First-principles data

Calculations on cubic ZnTe [F$\bar{4}$3m, cubic] (under uniaxial tension along [100], all other stress components relaxed) with r2SCAN yield a length of the most stretched Zn–Te bond at 12.5% tensile strain of 2.702 angstrom, a length of the most stretched Zn–Te bond at 15% tensile strain of 2.718 angstrom, a length of the most stretched Zn–Te bond at 17.5% tensile strain of 2.736 angstrom, a length of the most stretched Zn–Te bond at 20% tensile strain of 2.754 angstrom, a length of the most stretched Zn–Te bond at 22.5% tensile strain of 2.774 angstrom and a length of the most stretched Zn–Te bond at 25% tensile strain of 2.795 angstrom.